4H-SiC (P63mc), Ir on Si's site, 4H polytype, charge -2, spin 3/2, on the hexagonal site of Si, about C3v symmetry, nucleus: Si with 4 C at 1.83 to 1.90 Å, 3.09 Å from the atom with the most spin, mean of 3 alike by HSE06 hybrid DFT => spin density integrated over the atom's Voronoi cell 0.026 electrons, l = 0 projected spin population in the atom's PAW sphere 0.003 electrons, p-projected spin magnetization within the atom's PAW sphere 0.004 electrons, d-orbital spin population in the atom's PAW sphere 0.005 electrons